Computed values

We ran ωB97X-D3(BJ) on the reactant complex of the gas-phase reaction Al(CH3CH(CH3)O)(CH3)2 + Si(NH2)(OSiH3)3 → Al(CH3CH(CH3)O)(CH3)(NH2) + Si(CH3)(OSiH3)3 (singlet; second reactant: a molecular model of an amino group on oxide; surface modeled: silicon oxynitride) and found that its d(Al–C) for the bond broken by the reaction is 1.97 Å, its Mayer bond order of the Al–C bond broken in the reaction is 1.16, its d(Si–N) for the bond broken by the reaction is 1.77 Å, its Mayer bond order of the Si–N bond broken in the reaction is 1.04, its distance between the Al and N atoms that become bonded in the reaction is 2.04 Å and its Al–N Mayer BO (bond made in the reaction) is 0.56.

We ran ωB97X-D3(BJ) on the gas-phase protolysis Al(C2H5)2F + HF → Al(C2H5)F2 + C2H6 and found that its internuclear separation of the reacting Al–C bond in the first reactant is 1.95 Å, its first-reactant Mayer bond order for the Al–C bond that undergoes reaction is 1.04, its Hirshfeld charge of Al in the first reactant is 0.63 e, its reacting H-F bond distance in reactant 2 is 0.93 Å and its Mayer bond order of the second reactant's reacting hydrogen–fluorine bond is 0.97.

When an intermediate of the gas-phase ligand exchange AlH(C2H5)2 + AlH3 → AlH2(C2H5) + AlH2(C2H5) (spin multiplicity 1, containing both the breaking and the forming bonds) is calculated with ωB97X-D3(BJ), the distance between the Al and C atoms that become bonded in the reaction is 2.13 Å and the Al–C Mayer BO (bond made in the reaction) is 0.58.

When an intermediate of the gas-phase ligand exchange Rh(EtCp)(cod) + AlCl3 → Rh(cod)Cl + Al(EtCp)Cl2 (singlet, with both the old and the new bonds; cod: 1,5-cyclooctadiene) is calculated with ωB97X-D3(BJ), the distance between the Al and C atoms that become bonded in the reaction is 2.02 Å and the Al–C Mayer BO (bond made in the reaction) is 0.94.

When the gas-phase ligand exchange Al(CH3CH(CH3)O)(CH3)2 + In(CH3)3 → Al(CH3)3 + In(CH3CH(CH3)O)(CH3)2 is calculated with ωB97X-D3(BJ), the Al-C bond length in the first product (bond formed by the reaction) is 1.96 Å, the Al–C Mayer bond order in the first product (new bond) is 1.06, the Hirshfeld stockholder charge on the first product's aluminum atom is 0.59 e, the new In–O bond length in the second product is 2.00 Å, the Mayer's bond order for the new indium-oxygen bond in the second-listed product is 0.88 and the q_Hirshfeld(In) in product 2 is 0.64 e.

When the transition state of the gas-phase protolysis Al(CH3)(OH)Cl + H2O → Al(OH)2Cl + CH4 (singlet path) is calculated with ωB97X-D3(BJ), the r_Al–C (breaking bond) is 2.09 Å, the Mayer bond order (MBO) of the Al–C bond being broken is 0.71, the r_H–O (breaking bond) is 1.21 Å, the Mayer bond order (MBO) of the H–O bond being broken is 0.46, the forming Al–O bond length is 1.84 Å and the Al–O Mayer bond order (forming bond) is 0.73.

When the homogeneous gas-phase protolytic reaction between Al(CH₃)₂Cl and HBr producing Al(CH₃)BrCl and CH₄ is calculated with ωB97X-D3(BJ), the internuclear separation of the reacting Al–C bond in the first reactant is 1.94 Å, the first-reactant Mayer bond order for the Al–C bond that undergoes reaction is 1.10, the Hirshfeld charge of Al in the first reactant is 0.58 e, the reacting H-Br bond distance in reactant 2 is 1.42 Å and the Mayer bond order of the second reactant's reacting hydrogen–bromine bond is 0.99.

When the gas-phase adduct of Al(C₂H₅)₃ with CH₃SH preceding protonolysis to Al(C₂H₅)₂(CH₃S) and C₂H₆ (S = 0) is calculated with ωB97X-D3(BJ), the d(Al–C) for the bond broken by the reaction is 1.98 Å, the Mayer bond order of the Al–C bond broken in the reaction is 1.01, the d(H–S) for the bond broken by the reaction is 1.34 Å, the Mayer bond order of the H–S bond broken in the reaction is 0.94, the distance between the Al and S atoms that become bonded in the reaction is 2.51 Å and the Al–S Mayer BO (bond made in the reaction) is 0.43.

When the reactant complex of the gas-phase ligand exchange MoCp2Cl2 + AlH3 → MoHCpCl2 + AlH2Cp (singlet) is calculated with ωB97X-D3(BJ), the distance between the Al and C atoms that become bonded in the reaction is 3.51 Å and the Al–C Mayer BO (bond made in the reaction) is 0.00.

When the transition state of the gas-phase protolysis Al(CH3CH(CH3)O)(CH3)I + HI → Al(CH3CH(CH3)O)I2 + CH4 (on the singlet potential energy surface) is calculated with ωB97X-D3(BJ), the r_Al–C (breaking bond) is 2.01 Å, the Mayer bond order (MBO) of the Al–C bond being broken is 0.90, the r_H–I (breaking bond) is 1.77 Å, the Mayer bond order (MBO) of the H–I bond being broken is 0.63, the forming Al–I bond length is 2.78 Å and the Al–I Mayer bond order (forming bond) is 0.49.